Calculated properties

We ran r2SCAN meta-GGA on Hf2MnCoIr2Al2 (P-4m2) and found that its net magnetization is 0.25 Bohr magnetons per atom.